formula & system & functional & remark & result \\
\hline
Hf(OEt)4 adsorbed on amorphous SiO2 with 4.1 F per nm² & coverage 0.69 per nm², intact & r²SCAN+rVV10 & one small patch, and a learned potential made the glass; the surface is metastable, as it has a lower form & min. d(Hf–O), adsorbate Hf to surface O 2.29 Å; min. d(O–Si), adsorbate O to surface Si 1.77 Å; largest change in Hf-O bond length on adsorption 0.238 Å; largest change in C-O bond length on adsorption 0.060 Å; largest change in C-C bond length on adsorption -0.014 Å \\
Hf(NEtMe)4 adsorbed on Mo(110), with half a layer of O in threefold hollows (2×1) & coverage 0.55 per nm², intact & rev-vdW-DF2 & at best metastable, as a reacted form is lower in r2SCAN+rVV10 & min. d(Hf–O), adsorbate Hf to surface O 2.23 Å \\